{"compound": "AuPdSb4", "space_group": "P4/mmm", "method": "MS-B86bl", "formation energy per atom [eV atom⁻¹]": -0.2}
{"compound": "ordered SrTa0.5Nb0.5NO2", "space_group": "P4cc", "method": "MACE-MPA-0 (machine-learned potential)", "formation energy per atom [eV atom⁻¹]": -2.4}
{"compound": "In2AgBa2O6", "space_group": "C2/m", "method": "SevenNet-l3i5 (machine-learned potential)", "formation energy per atom [eV atom⁻¹]": -1.6}
{"compound": "ordered In0.5Ga0.5As", "space_group": "Imma", "method": "OFR2", "remark": "doubtful: it includes the strain energy of another functional's geometry", "formation energy per atom [eV atom⁻¹]": -0.1}